Simulation summary

Na2ZnS2 (Ibam) | r2SCAN shifted to the HSE06 gap | a-axis refractive index at 589 nm 2.11 | refractive index along the b axis at 589 nm 2.06 | RI at 589 nm (along c) 2.17
SrBiFeTiO6 (R3) | r2SCAN+U shifted to the HSE06 gap | ordinary refractive index at 589 nm 2.42 | RI at 589 nm (along c) 2.33